r2SCAN+rVV10 with HSE06 band edges run on K₂O(111) on top of TiO₂(100) (P4₂/mnm), fit 2 finished: valence offset (film less substrate) = 2.38 eV, conduction offset (film less substrate) = 2.22 eV